{"formula": "Si–N bond scission by aqueous HF/H3PO4 in the SiN_x model cluster Si(NH2)2(OH)-NH2", "case": "explicit solvation by 3 extra waters, 1 molar etchant in preassociated form, associative channel", "xc": "ωB97M-V/C-PCM//B3LYP-D4", "remark": "this method missed its lab check", "relative Gibbs energy of the pre-reactive complex (25 °C, separated reactants as zero) [kJ/mol]": -16.9, "ΔG‡(TS1) vs. separated reactants (Si–F formation + H transfer, 25 °C) [kJ/mol]": -3.7, "free-energy difference at 25 °C (first intermediate, an adduct, minus separated reactants) [kJ/mol]": -51.4, "ΔG(separated reactants → adduct Int2) at 25 °C [kJ/mol]": -23.5, "Gibbs free energy of the third intermediate (adduct) relative to the separated reactants at 25 °C [kJ/mol]": -84.4, "G_rel of the 4th intermediate (adduct, 25 °C, separated reactants as reference) [kJ/mol]": -46.4}
{"formula": "amorphous 2:1:1 indium-gallium-zinc oxide", "case": "O atom (bonded to 4 In; 2.92 Å from the defect) at an O vacancy with one H 2.2 Å away (charge -1; as H on metal; the missing O was bonded to 1 In and 2 Ga; the metals nearest to the vacant site are Ga at 1.0 Å, Ga at 1.8 Å, In at 2.7 Å, In at 3.0 Å and Zn at 3.4 Å)", "xc": "r2SCAN meta-GGA", "remark": "not checked against measurements; a learned potential made the glass; metals trap two of the electrons, and in HSE06 such forms are almost never as stable as charge +1; without the cell's charged background, about 0.2 eV higher per unit of positive charge; with the core hole its sign may differ", "initial-state O 1s binding energy relative to the average for oxygen in the defect-free film [eV]": 0.03, "initial-state contribution to the O 1s binding energy shift, referenced to the same atom with no defect present [eV]": -0.23}
{"formula": "elementary step AlH(CH3)2* → Al(CH3)2* + H* on CoAl(110) (Al/Co termination, CH3 precoverage 6.6 nm⁻²)", "case": "lateral cell area: 0.91 nm²", "xc": "RPBE//rev-vdW-DF2", "remark": "the layer rearranges into a higher form than its reference, and a lower one may exist", "energy barrier for the surface reaction from the adsorbed initial state [eV]": 0.01}
{"formula": "α-Al2O3(0001) bearing 15.3 bridging OH per nm² (hydroxylated)", "case": "reaction O-H* + SiF4 → O-SiF3* + HF (first ligand exchange), lateral cell size 1.37 nm²", "xc": "transition-state theory on rev-vdW-DF2//r²SCAN+rVV10", "remark": "r2SCAN+rVV10 missed its lab check on barriers; a lower path may exist; the products lie above the transition state", "log10 of the reaction rate per free site (s⁻¹) from the gas phase at 1 Torr and 400 °C": 4.5, "log_10 k(100 °C) for barrier crossing by the adsorbed reactant (k in s⁻¹)": 8.7, "log_10 k(200 °C) for barrier crossing by the adsorbed reactant (k in s⁻¹)": 9.6, "log_10 k(300 °C) for barrier crossing by the adsorbed reactant (k in s⁻¹)": 10.1, "log_10 k(400 °C) for barrier crossing by the adsorbed reactant (k in s⁻¹)": 10.5}
{"formula": "zirconium diboride", "sg": "P6/mmm", "case": "Zn_{i} diffusion", "xc": "r2SCAN meta-GGA", "remark": "not checked against measurements", "activation energy for migration in the [001] direction [eV]": 3.48, "upper bound on the migration barrier for three-dimensional diffusion [eV]": 3.58, "relative energy of the true interstitial configuration, referenced to the most stable configuration with the atom on a host site [eV]": 3.33, "direct interstitial hopping barrier (no intermediate substitutional configuration) [eV]": 0.26}
{"formula": "ditantalum nitride", "sg": "P-31m", "case": "C_{i} diffusion, ground state C on a N site with the N kicked out, highest saddle point for in-plane migration in (001), C coordinated by 4 Ta", "xc": "r2SCAN meta-GGA", "ħω of C (softer of two modes perpendicular to the path, fixed host) [meV]": 48, "upper local-mode energy ħω_⊥ of carbon transverse to the path (frozen host) [meV]": 124}
{"formula": "(100) slab of the tetragonal P42/nmc polymorph of HfO2 between short-circuited Ir(110) capacitor plates", "case": "single-domain abrupt model, 8 cation planes, clamped to the polar phase's lattice, pseudocubic indices, fourfold axis in-plane along the polar phase's long axis, fcc Ir strained to the film", "xc": "PBEsol with a finer k-mesh on r²SCAN+rVV10 geometries", "remark": "not checked against measurements", "total energy referenced to the corresponding polar-phase capacitor [meV per formula unit]": 68}
{"formula": "hydroxylated (0001) surface of wurtzite ZnO with 5.6 bridging OH groups per nm²", "case": "In atom (in CH3In; bonded to C, and to 3 O of the surface) of the adsorbed product of the step O-H* + O-InMe2* → (O)2InMe* + CH4 (earlier: InMe3 binds at O-H and loses Me as CH4), surface coverage 0.92 nm⁻²", "xc": "PBEsol ΔSCF on r²SCAN+rVV10 geometries", "remark": "its lab check passed, but had no case like this; the slab has an unscreened polarization field; the slab's own field lowers the top's lines by roughly 0.2 eV against the substrate's; its calibration, in a metal, may not carry over; the product may have lower forms", "EB(In 3d5/2) (adsorbate-free surface E_vac = 0, calibrated to one experimental line) [eV]": 447.64}
{"formula": "gallia", "sg": "R-3c", "case": "cleavage along the (0001) plane, α-Al2O3 structure type, two gallium-terminated surfaces, bulk layer spacing 0.60 Å at the cut", "xc": "r2SCAN meta-GGA", "remark": "on a k-mesh that may miss the band edges", "computed Eg in the large-separation limit of rigid cleavage [eV]": 0.66}
{"formula": "zinc-blende GaAs", "sg": "F-43m", "case": "Si on As's site next to a vacancy of Ga, net spin 0 μB at charge -2 and 1 μB at charge -3", "xc": "HSE06 hybrid DFT", "remark": "the pair isn't bound at some charges", "mass-weighted displacement ΔQ between charge states -2 and -3 [amu^½ Å]": 2.35, "largest single-atom relaxation between charge states -2 and -3 [Å]": 0.21}
{"formula": "TiC", "sg": "Fm-3m", "case": "Re on Ti's site, rich limits set by the pure elements or spontaneous vacancies, ignoring other compounds", "xc": "RPBE on r²SCAN geometries", "remark": "not checked against measurements", "Re impurity formation energy in the Ti-rich limit, referenced to bulk Re [eV]": 0.51, "Re impurity formation energy in the C-rich limit, referenced to bulk Re [eV]": 0.01}
{"formula": "a-SiO2 with 4.1 OH/nm²", "case": "reaction O-H* + O-SiHMe2* → (O)2SiMe2* + H2 (later ligand exchange; following O-H* + SiH2Me2 → O-SiHMe2* + H2; the grafted Si is bonded to one O of the surface), lateral cell area of 1.45 nm²", "xc": "r²SCAN+rVV10", "remark": "one patch of a glass that a learned potential made", "R(H-H) in the transition-state geometry, new bond [Å]": 1.06, "TS distance between the Si and O atoms that become bonded [Å]": 1.87, "TS distance between the H and O atoms that become bonded [Å]": 1.36, "transition-state interatomic distance of the O–H bond broken in the reaction, smaller of two values [Å]": 1.09, "R(O-H) in the transition-state geometry, longer of the two bonds broken [Å]": 1.15, "TS bond length of the Si–H bond that is cleaved [Å]": 1.72}
{"formula": "SiOₓ (amorphous, x = 1.75, cell formula Si40O70)", "case": "reaction Si-Si + HCl → Si-Cl + H-Si of one molecule with one Si-Si bond, representative site, bond length 2.29 Å, first shell of attacked Si: 3 O + 1 Si, first shell of leaving Si: 3 O + 1 Si at 108°, 109°, 111° to the bond", "xc": "r²SCAN+rVV10", "remark": "not checked against measurements; the glass is a bond-switching model", "initial-state energy (molecule next to the bond) referenced to the free gas and the bare glass [eV]": -0.43}
{"formula": "diamond(111), with one H on each top C atom, after adsorbing 2.3 HF per nm²", "case": "reaction HF(g) → HF(surface, split or whole), 0.88 nm² cell", "xc": "HSE06//r²SCAN+rVV10", "remark": "r2SCAN+rVV10 missed its lab check on metals; a rebuilt layer, which a real surface needn't reach", "average reaction energy from zero to this coverage [eV]": 1.34, "avg. reaction energy, initial coverage 1.1 nm⁻², final coverage as stated [eV]": -0.27}
{"formula": "bare Ru(0001)", "case": "Cr atom (bonded to 6 C, and to 3 Ru of the surface) of intact adsorbed Cr(CO)6, coverage 0.99 per nm²", "xc": "RPBE ΔSCF on r²SCAN+rVV10 geometries", "remark": "its lab check passed, but had no case like this; its calibration, in a metal, may not carry over; at best metastable, as a reacted form is lower; less sure for a transition metal in a compound", "EB(Cr 2p3/2) (EF = 0, calibrated to one experimental line) [eV]": 574.37}
{"formula": "amorphous oxide of In and Ga in the atomic ratio 1:5", "case": "In atom (bonded to 6 O; 2.83 Å from the defect) at interstitial H (charge -1; as H on metal; nearest metals Ga at 1.5 Å, Ga at 2.6 Å, Ga at 2.7 Å, In at 2.8 Å and Ga at 3.1 Å)", "xc": "r2SCAN meta-GGA", "remark": "not checked against measurements; a learned potential made the glass; usually not the lowest form at this charge; includes a lasting rearrangement of the glass; without the cell's charged background, about 0.2 eV higher per unit of positive charge; with the core hole its sign may differ", "initial-state In 1s binding energy relative to the average for indium in the defect-free film [eV]": 0.04, "initial-state contribution to the In 1s binding energy shift, referenced to the same atom with no defect present [eV]": 0.24}
{"formula": "O adsorbed on clean Nb(110), coverage 26.1 nm⁻²", "case": "removal of one surface atom as Nb(g), A = 0.92 nm² per surface cell", "xc": "rev-vdW-DF2//r²SCAN+rVV10", "remark": "not checked against measurements; a rebuilt layer, which a real surface needn't reach; an upper bound", "minimum removal energy over the sites sampled, any ligands coming from the surface [eV]": 9.40}
{"formula": "monoclinic HfO2", "sg": "P21/c", "case": "Zr on Hf's site next to interstitial Cu, charge +3, atom: O with 1 Cu at 1.83 Å, 2 Hf at 2.18 to 2.20 Å and 1 Zr at 2.32 Å, 1.8 Å from the defect", "xc": "r²SCAN ΔSCF", "remark": "such values missed their lab check; less sure, as charge may have moved towards the hole", "O 1s core-level shift relative to the same site in the perfect crystal [eV]": 1.40, "O 1s XPS chemical shift vs. the mean of all oxygen sites in the defect-free crystal [eV]": 1.16, "final-state term of the O 1s CLS (referenced to the equivalent site in the defect-free bulk) [eV]": -0.58}
{"formula": "amorphous In-Zn oxide (In:Zn = 2:1)", "case": "In atom (bonded to 6 O at 2.07 to 2.34 Å), defect-free, quenched sample 6", "xc": "HSE06 on r²SCAN geometries", "remark": "such values missed their lab check, which had only other elements; a learned potential made the glass", "¹¹⁵In quadrupolar coupling constant C_Q [MHz]": -256}
{"formula": "monoclinic zirconium oxide", "case": "Cl_{O}-N_{O} complex, charge +1, spin 1/2, on the O site with 3 Zr at a mean 2.09 Å and the O site with 3 Zr at a mean 2.09 Å, about C1 symmetry, nucleus: O with 4 Zr at 2.19 to 2.31 Å, 2.89 Å from the atom with the most spin", "xc": "HSE06 hybrid DFT", "remark": "this charge is never the stable one", "¹⁷O principal hyperfine coupling constant (smallest in magnitude) [MHz]": -3.89, "¹⁷O HFC principal value Aii (second largest in magnitude) [MHz]": -3.96, "principal component of A(¹⁷O) with the largest absolute value [MHz]": -12.5, "core contribution to the ¹⁷O Fermi contact term [MHz]": 2.07}
{"formula": "amorphous 2:3:1 indium-gallium-zinc oxide", "case": "O atom (bonded to 1 In and 2 Ga; 3.59 Å from the defect) at an O vacancy (charge +2; the missing O was bonded to 2 In, 1 Ga and 1 Zn; nearest metals In at 2.3 Å, Zn at 2.3 Å, In at 2.9 Å, Ga at 2.9 Å and Ga at 3.4 Å)", "xc": "HSE06 on r²SCAN geometries", "remark": "such values missed their lab check; a learned potential made the glass", "¹⁷O QCC (C_Q) [MHz]": 6.26}
{"formula": "clean InP(110) slab", "case": "band of the rock of CH3 bonded to Si (the highest in wavenumber of 4 such; one mode per cell) at the reacting site after the step SiMe3(NMe2) → SiMe3* + NMe2*, A_cell = 1.5 nm²", "xc": "DFT (PBEsol)", "remark": "the product may have lower forms", "harmonic normal-mode frequency [cm^-1]": 851}
{"formula": "a-GeO2", "case": "one triplet O2 molecule, at one cell's bottleneck, in a ring of 8 Ge and 8 O atoms, centred 2.1 Å from the nearest atom of the undisturbed glass, closest contact O to O 2.54 Å", "xc": "r²SCAN+rVV10", "remark": "not checked against measurements; a learned potential made the glass; the search can miss sites where the gas takes an electron or reacts", "gas permeation barrier, taken as the maximum insertion energy along the easiest path through the glass with respect to the free gas [eV]": 0.40, "activation energy for diffusion, from the most stable site to the top of the easiest path through the glass [eV]": 0.69, "ZPE-corrected minus uncorrected permeation barrier [eV]": 0.05}
{"formula": "F-43m GaAs with [Ca_Ga] = 1.4×10²¹ cm⁻³ (6.25% of Ga sites)", "case": "periodically doped with neutral impurities, r2SCAN cell parameters from before doping, excluding SOC", "xc": "r2SCAN meta-GGA", "remark": "not checked against measurements", "unfolded-band spectral weight at kF [%]": 59, "Ca band character at EF [%]": 5.5, "replaced-atom character of the undoped band at the Fermi surface [%]": 1.8}